First-principles data

Compound  Case  Theory  Remark  Result
GaN(10-10), with one NH2 on each top Ga and one H on each top N  C atom (in C2H3O2, which has no bond to the surface; bonded to 2 O and C) of reacted acetic acid (split into C2H3O2 (with no bond to the surface) and H (on N)), coverage 1.01 per nm²  PBEsol ΔSCF on r2SCAN+rVV10 geometries  its lab check passed, but had no case like this; other products may be lower  EB(C 1s) (adsorbate-free surface E_vac = 0, calibrated to one experimental line) 291.95 eV
α-cristobalite SiO2(101) with 4.9 single silanols per nm²  band of the Si-O stretch of OH bonded to Hf and Si (one mode per cell) at the reacting site after the step O-HfBr3* + H2S → O-HfBr2(SH)* + HBr (earlier: HfBr4 binds at O-H and loses Br as HBr), 1.6 nm² cell  rev-vdW-DF2  the product may have lower forms  average interatomic distance in the bonds that stretch 1.691 Å
HfO2(001) (monoclinic, hydroxylated, 7.6 bridging OH/nm²)  band of the Mo-Cl stretch of Cl bonded to Mo (one mode per cell) at the reacting site before the step O-H* + O-MoO2Cl* → (O)2MoO2* + HCl (earlier: MoO2Cl2 binds at O-H and loses Cl as HCl), cell area 1.1 nm²  r2SCAN+rVV10  -  average interatomic distance in the bonds that stretch 2.374 Å; Cartesian interatomic force constant along the bond 7.1 eV/Å²
ZrO2(-111) (monoclinic, clean surface)  F atom (bonded to S, and to Zr of the surface) of intact adsorbed SF6, coverage 0.75 × 10¹⁴ cm⁻²  HSE06 ΔSCF on r2SCAN+rVV10 geometries  its lab check passed, but had no case like this; less sure, as electrons probably drifted into a level that the hole pulls down  EB(F 1s) (adsorbate-free surface E_vac = 0, calibrated to one experimental line) 694.16 eV
a-InGaO (In:Ga = 3:1)  In atom (bonded to 5 O; 3.71 Å from the defect) at interstitial H (charge -1; as H on metal; nearest metals In at 1.8 Å, In at 2.1 Å, In at 2.8 Å, In at 2.9 Å and In at 3.5 Å)  LAK on r2SCAN geometries  such values missed their lab check, which had only other elements; a learned potential made the glass; usually not the lowest form at this charge  ¹¹⁵In nuclear quadrupole coupling constant (C_Q) -113 MHz
single Co adatom at a close-packed step on the Au(100) surface  -  transition-state theory on RPBE with r2SCAN+rVV10's prefactor  the same calculation in r2SCAN+rVV10 missed its lab check on barriers  step-down hop rate per path at 25 °C 0.00051 s⁻¹; step-down hop rate per path at 100 °C 0.81 s⁻¹; step-down hop rate per path at 250 °C 3700 s⁻¹; step-down hop rate per path at 400 °C 390000 s⁻¹
4H-SiC  defect pair of antisite C on the Si sublattice and a Cl dopant on a C site (CSi–ClC), C on h and Si on k, m = 1 μB at charge +2, m = 0 μB at charge +1, q = +2 in a metastable configuration  HISS  other motions may carry the capture; such barriers missed their lab check, and real ones can be far lower  Marcus barrier for electron capture in charge state +2 0.13 eV
the reactant complex of the gas-phase silylation Ni(tmeda)Cl2 + SiHCl3 → Ni(SiCl3)(tmeda)Cl + HCl  triplet; tmeda: tetramethylethylenediamine  ωB97X-D3(BJ)  -  r_H–Cl (bond formed during the reaction) 2.94 Å; Mayer bond order of the new H–Cl bond made by the reaction 0.00